When interstitial H (2.4 Å into the amorphous Ta2O5 from the electrode's outer plane; nearest its centre are H at 0.0 Å, O at 1.0 Å and O at 2.3 Å) in a stack of metal-insulator-metal stack (amorphous Ta2O5, TiN(001) electrodes, O excess of 5.2 atoms/nm²) is calculated with PBEsol on r2SCAN geometries (remark: atoms' shifts narrowly missed their lab check; one small model of the interface), the defect-induced Ta 4f XPS binding energy shift in the initial-state approximation, averaged over 2 atoms located 3.6 Å from the center of the defect is 0.04 eV.